compound	symmetry	system	functional	remark	isotropic component of the ¹⁷⁷Hf hyperfine tensor [MHz]	¹⁷⁷Hf anisotropic hyperfine parameter b (A∥ = a + 2b) [MHz]
monoclinic hafnia	-	Cu-for-Hf substitution, charge +1, spin 1, about C1 symmetry, nucleus: Hf with 7 O at 2.06 to 2.17 Å, 4.44 Å from the atom with the most spin	PBEsol on HSE06 geometries	hardly checked against measurements for such a metal; a lower, rearranged state exists; the ground state is unsure; the isotropic part lacks core polarization	-9.96	0.18
ordered Hf0.5Zr0.5O2	Pc, monoclinic	Al-for-Hf substitution complexed with an O vacancy defect, polar orthorhombic phase, Hf and Zr in alternate (001) planes, charge 0, spin 1/2, on the O site with 2 Hf and 2 Zr at a mean 2.19 Å, about C1 symmetry, nucleus: Hf with 7 O at 2.07 to 2.25 Å, 3.77 Å from the atom with the most spin	PBEsol on HSE06 geometries	hardly checked against measurements for such a metal; the isotropic part lacks core polarization	14.4	0.57
hafnon (hafnium silicate)	-	Si vacancy defect, charge -3, spin 1/2, about Cs symmetry, nucleus: Hf with 8 O at 2.05 to 2.26 Å, 2.05 Å from the atom with the most spin	DD-PBE0 on HSE06 geometries	this charge is never the stable one; the isotropic part lacks core polarization	-8.86	2.54